| crystal | space group | functional | remark | ΔH_mix relative to TiVGe2Si2 (F222) and TiHfGe2Si2 (F222) [meV per atom] |
|---|---|---|---|---|
| Ti2HfVGe4Si4 | C222 | WC | doubtful: it includes the strain energy of another functional's geometry | -3.348 |